| crystal | case | method | remark | energy of the molecule beside the bond before it reacts (relative to the free gas and the empty glass) [eV] |
|---|---|---|---|---|
| hydrogenated amorphous silicon carbonitride (SiCN:H) with 39% H (modelled as Si36N22C28H54) | reaction Si-H + NH3 → Si-NH2 + H2 of one molecule with one Si-H bond, at one 1.49 Å bond picked for a low transition state, with the attacked Si bonded to 1 H, 1 N and 2 C, and the leaving H to 1 Si | rev-vdW-DF2 on r2SCAN+rVV10 geometries | not checked against measurements; the glass is a bond-switching model | -0.55 |